Simulation summary

| Compound | Space group | System | Method | Lowest q = 0 optical phonon frequency ν_opt (minus sign if imaginary) [cm⁻¹] |
|---|---|---|---|---|
| Hf₃Mn₂Ag | #123 | - | DFT-LDA | 54.20 |
| MgCoMn₂B | #123 | - | DFT (PBEsol) | 64.96 |
| Cd₄HgSe₅ | #82 | - | MACE-MPA-0 (machine-learned potential) | 33.97 |
| CoNiCu | #129 | - | MACE-MPA-0 (machine-learned potential) | 101.5 |
| MgZnLa₂Sn₂ | #71 | - | HSE06 hybrid DFT | 37.37 |
| FeCo₃Pd₃ | #8 | - | EAM (force field) | 85.11 |
| Mo₃Pt₂Cu₃ | #155 | - | MACE-MPA-0 (machine-learned potential) | 69.22 |
| Ba2Ag3Se2P2 | I4/mmm | - | PET-MAD-S 1.6 (machine-learned potential) | -116.1 |
| wurtzite cadmium(II) oxide | - | -2% [11-20] uniaxial strain | PET-OMat-S (machine-learned potential) | 61.89 |
| carbon dioxide-I | - | P = 1 GPa | SevenNet-l3i5+D3(BJ) (machine-learned potential) | 65.88 |
| Ag₅Pt₄Ni | #47 | - | DFT (PBEsol) | 17.80 |
| CoPt₄ | #139 | - | DFT (PBEsol) | 70.40 |
| Ge₃Si | #11 | +2% (001) biaxial strain, out-of-plane dimension fixed | GFN1-xTB (tight binding) | 52.23 |
| FeCoNi2 | Imm2 | - | PET-OMat-S (machine-learned potential) | 153.2 |
| Mg₂Sc₂Mn | #139 | - | DFT (PBEsol) | 119.0 |
| InAl₅As₄P₂ | #156 | - | PET-OMAD-S (machine-learned potential) | 39.00 |